{"compound": "Si self-diffusion along the Σ19 (331)[1-10] symmetric tilt grain boundary in diamond-cubic Si", "system": "charge state 0", "method": "DD-PBE0", "remark": "not checked against measurements; not relaxed in its magnetic state", "migration barrier of the Si vacancy (along [1-10]) [eV]": 1.05}